Simulation summary

HCHO on the Ni/Si-terminated (111) surface of NiSi by detailed balance with unit sticking on optB88-vdW//rev-vdW-DF2 (remark: the same calculation in rev-vdW-DF2 missed its lab check on binding energies) => log10 of the desorption rate constant in s⁻¹ at 200 °C -5.7, log10 of the desorption rate constant in s⁻¹ at 300 °C -1.7, log10 of the desorption rate constant in s⁻¹ at 400 °C 1.1
PhEt adsorbed on Mo(110), PhEt: ethylbenzene by detailed balance with unit sticking on optB88-vdW//rev-vdW-DF2 (remark: the same calculation in rev-vdW-DF2 missed its lab check on binding energies) => log10 of the desorption rate constant in s⁻¹ at 200 °C -8.6, log10 of the desorption rate constant in s⁻¹ at 300 °C -3.9, log10 of the desorption rate constant in s⁻¹ at 400 °C -0.7